DFT results

With DFT (PBEsol), we obtain for rhombohedral MgPbSSe (space group #160) (ε_[0001] = -1.2%, uniaxial) (remark: doubtful) a static dielectric constant κ of 38.6.

Calculations on monoclinic LaCN2Cl (space group #11) ((001)-plane biaxial strain: -2.4%) with DFT (PBEsol) yield a static dielectric constant κ of 12.6.

With DFT (PBEsol), we obtain for willemite-II silicon nitride ((001)-plane biaxial strain: +1.5%) a static dielectric constant κ of 9.6. In experiments on unstrained Si3N4 (amorphous), the static permittivity is 7 (low-frequency).

With DFT (PBEsol), we obtain for orthorhombic Al2GaPAs2 (space group #44) ([100]–[001] shear strain: +4.5%) a static dielectric constant κ of 12.3.

Calculations on Ba2TlSbO6 (space group R-3) with r2SCAN meta-GGA (remark: doubtful) yield a static dielectric constant κ of 21.7.

With N12, we obtain for tetragonal MgLi2SiS4 (space group #121) a static dielectric constant κ of 6.6.

Calculations on tetragonal scandium pyrogermanate (space group #96) with r2SCAN meta-GGA yield a static dielectric constant κ of 13.2.

With DFT (PBEsol), we obtain for 2H-silicon carbide (space group #186) (starting from the wurtzite structure) a static dielectric constant κ of 10.7. Measurements on SiC (phase not stated) find a static permittivity of 10.03.

With DFT (PBEsol), we obtain for Na2InGaS4 (space group Amm2) a static dielectric constant κ of 7.7.

With r2SCAN meta-GGA, we obtain for monoclinic CdPb2SnS4 (space group #12) (remark: doubtful) a static dielectric constant κ of 209.2.

With DFT (PBEsol), we obtain for trigonal Ca2BiI (space group #156) a static dielectric constant κ of 10.2.

With DFT (PBEsol), we obtain for orthorhombic Hf2N2Se (space group #71) a static dielectric constant κ of 26.2.

Calculations on rhombohedral Sr2BiI (space group #166) with DFT (PBEsol) (remark: doubtful) yield a static dielectric constant κ of 13.9.

With DFT (PBEsol), we obtain for SrPdP2O6 (space group R3) (remark: doubtful) a static dielectric constant κ of 6.8.

Calculations on PbSb2O6-type strontium metaantimonate with DFT (PBEsol) yield a static dielectric constant κ of 9.2.

With DFT (PBEsol), we obtain for Ruddlesden-Popper strontium orthotitanate (ε_[110] = +1.5%, uniaxial) a static dielectric constant κ of 81.3. When unstrained Sr2TiO4 (I4/mmm) is measured, the static permittivity is 50.